* Ti3GeO8 [P3m1], +2% biaxial strain in the (11-20) plane, other dimensions held: optB88-vdW strain energy 11.42 meV atom⁻¹, average in-plane normal stress (+ tensile, − compressive) 3.732 GPa
* SrPbZrTiO6 [P4mm], +1.5% uniaxial strain along [001]: DFT (PBEsol) strain energy 0.740 meV atom⁻¹, uniaxial stress (tension positive) 1.317 GPa
* YLuAl2O6 [#164], (10-10) in-plane biaxial strain of +1.6%: MACE-MPA-0+D3(BJ) (machine-learned potential) strain energy 4.796 meV atom⁻¹, average in-plane normal stress (+ tensile, − compressive) 4.142 GPa
* In3AlO6 [R3], +0.8% biaxial strain in the (0001) plane: DFT-LDA strain energy 1.594 meV atom⁻¹, average in-plane normal stress (+ tensile, − compressive) 3.082 GPa
* InGaAl2P4 [R3m], -2% biaxial strain in the (0001) plane: DFT (PBEsol) strain energy 9.560 meV atom⁻¹, average in-plane normal stress (+ tensile, − compressive) -3.646 GPa
* trigonal Hf$_{2}$Si$_{3}$C$_{5}$ [P3m1, No. 156], ε$_{biax}$ = +3% in the (11$\bar{2}$0) plane: DFT (PBEsol) strain energy 27.31 meV atom⁻¹, average in-plane normal stress (+ tensile, − compressive) 11.50 GPa
* hexagonal tungsten dinitride [P$\bar{6}$m2, No. 187], under uniaxial strain of +2% in the [1$\bar{1}$00] direction, other dimensions fixed: SevenNet-0 (machine-learned potential) strain energy 5.222 meV atom⁻¹, uniaxial stress (tension positive) 8.620 GPa
* hexagonal tungsten mononitride [P6$_{3}$mc, No. 186], uniaxial [0001] strain of +1%: PET-OMat-S (machine-learned potential) (remark: doubtful) strain energy 1.798 meV atom⁻¹, uniaxial stress (tension positive) 5.572 GPa
* TaMo2ReS8 [#25], (010) in-plane biaxial strain of -1.5%: rev-vdW-DF2 strain energy 7.378 meV atom⁻¹, average in-plane normal stress (+ tensile, − compressive) -4.295 GPa
* orthorhombic ordered Zr$_{0.25}$Ti$_{0.75}$O$_{2}$ [C222, No. 21], ε$_{biax}$ = +3% in the (010) plane: DFT (PBE) strain energy 17.42 meV atom⁻¹, average in-plane normal stress (+ tensile, − compressive) 7.511 GPa
* MnFeCo2Ni4 [Pmm2], +2% uniaxial strain along [100]: MACE-MPA-0 (machine-learned potential) strain energy 2.008 meV atom⁻¹, uniaxial stress (tension positive) 2.982 GPa
* Ni3CuAl4 [R-3m], +1% biaxial strain in the (0001) plane: EAM (force field) strain energy 1.364 meV atom⁻¹, average in-plane normal stress (+ tensile, − compressive) 1.528 GPa
* monoclinic Ta$_{2}$PSbS$_{2}$ [Cm, No. 8], strained +0.75% in shear between [010] and [100]: PET-OMAD-S (machine-learned potential) strain energy 0.275 meV atom⁻¹, shearing stress (τ) 0.576 GPa
* trigonal ordered Mg$_{0.25}$Zn$_{0.75}$O [P3m1, No. 156], ε$_{biax}$ = -1.6% in the (0001) plane: PET-OMat-S (machine-learned potential) strain energy 4.021 meV atom⁻¹, average in-plane normal stress (+ tensile, − compressive) -3.359 GPa
* calcite-type gallium borate, ε$_{biax}$ = +3% in the (10$\bar{1}$0) plane: r2SCAN meta-GGA strain energy 17.65 meV atom⁻¹, average in-plane normal stress (+ tensile, − compressive) 10.31 GPa
* orthorhombic ordered Si$_{0.125}$Ge$_{0.875}$ [Amm2, No. 38], strained +1.2% in shear between [100] and [010]: DFT (PBE) strain energy 0.345 meV atom⁻¹, shearing stress (τ) 0.398 GPa
* orthorhombic ordered GaP$_{0.75}$Sb$_{0.25}$ [Amm2, No. 38], under uniaxial strain of +1.5% in the [100] direction, other dimensions fixed: GFN1-xTB (tight binding) strain energy 1.896 meV atom⁻¹, uniaxial stress (tension positive) 1.662 GPa
* monoclinic Ba$_{3}$Al$_{2}$TiO$_{8}$ [Cm, No. 8], ε$_{biax}$ = +0.5% in the (001) plane: MACE-MPA-0 (machine-learned potential) strain energy 0.280 meV atom⁻¹, average in-plane normal stress (+ tensile, − compressive) 0.570 GPa
* Al3As2Sb [P3m1], -0.75% uniaxial strain along [0001]: r2SCAN+D3(BJ) strain energy 0.550 meV atom⁻¹, uniaxial stress (tension positive) -0.951 GPa
* monoclinic Mg$_{4}$AuBi$_{2}$Sb$_{3}$ [Pm, No. 6], uniaxial [100] strain of +1.2%: DFT (PBE) strain energy 0.386 meV atom⁻¹, uniaxial stress (tension positive) 0.319 GPa
* monoclinic scandium aluminate [C2/m, No. 12], ε$_{biax}$ = +1.5% in the (001) plane: DFT-LDA strain energy 4.628 meV atom⁻¹, average in-plane normal stress (+ tensile, − compressive) 5.122 GPa
* monoclinic HfZrSi$_{3}$ [Cc, No. 9], ε$_{biax}$ = -1.2% in the (001) plane: PET-OMat-S (machine-learned potential) strain energy 2.581 meV atom⁻¹, average in-plane normal stress (+ tensile, − compressive) -2.060 GPa
* alpha-iron, under biaxial strain of +4.5% in the (111) plane, other dimensions fixed: PET-OMat-S (machine-learned potential) strain energy 45.82 meV atom⁻¹, average in-plane normal stress (+ tensile, − compressive) 14.07 GPa
* orthorhombic PdNiGe$_{2}$ [Pmn2$_{1}$, No. 31], ε$_{biax}$ = +0.75% in the (001) plane: PET-OMat-S (machine-learned potential) strain energy 0.826 meV atom⁻¹, average in-plane normal stress (+ tensile, − compressive) 1.144 GPa
* Sn5Si3 [P3m1], -1.5% biaxial strain in the (0001) plane: MACE-MPA-0 (machine-learned potential) strain energy 3.703 meV atom⁻¹, average in-plane normal stress (+ tensile, − compressive) -1.353 GPa
* tetragonal ordered SrHf$_{0.5}$Ti$_{0.5}$O$_{3}$ [P4/mmm, No. 123], uniaxial [110] strain of +1.5%: PET-MAD-S 1.6 (machine-learned potential) strain energy 2.651 meV atom⁻¹, uniaxial stress (tension positive) 4.305 GPa
* tetragonal Fe$_{2}$Pt$_{3}$Pd$_{3}$ [P4mm, No. 99], ε$_{biax}$ = -2.25% in the (001) plane: PET-OMat-S (machine-learned potential) strain energy 10.69 meV atom⁻¹, average in-plane normal stress (+ tensile, − compressive) -5.331 GPa
* cubic rubidium aluminate [Fd$\bar{3}$m, No. 227], under biaxial strain of +1.6% in the (111) plane, other dimensions fixed: PET-OMAD-S (machine-learned potential) strain energy 5.858 meV atom⁻¹, average in-plane normal stress (+ tensile, − compressive) 3.459 GPa
* Ga8Se5S3 [P3m1], -4.5% biaxial strain in the (0001) plane, other dimensions held: PBE+D3(BJ) (remark: doubtful) strain energy 41.11 meV atom⁻¹
* rhombohedral Nb$_{3}$WMo$_{3}$ [R3m, No. 160], ε$_{biax}$ = +3% in the (0001) plane: PET-OMAD-S (machine-learned potential) strain energy 29.96 meV atom⁻¹, average in-plane normal stress (+ tensile, − compressive) 9.329 GPa
* monoclinic ordered In$_{0.75}$Ga$_{0.25}$N [Pm, No. 6], uniaxial [010] strain of +0.8%: PET-OMat-S (machine-learned potential) strain energy 0.522 meV atom⁻¹, uniaxial stress (tension positive) 1.359 GPa
* BiSb$_{3}$Se$_{2}$Te$_{4}$, isolated sheet, ε$_{yy}$ = +1.6%, other strain components zero, y in-plane and ⊥ shortest lattice vector: PET-OMAD-S (machine-learned potential) strain energy 1.196 meV atom⁻¹, σ$_{2D}$ (uniaxial, tensile positive) 0.779 N/m